Simulation summary

rev-vdW-DF2 predicts that the reaction dmpd* → CH3C(CH)CHC(CH2)CH3* + H* on Ru(10-15) (dmpd: 2,4-dimethylpentadienyl) (remark: this method missed its lab check) has an activation barrier relative to the adsorbed reactant of 0.79 eV.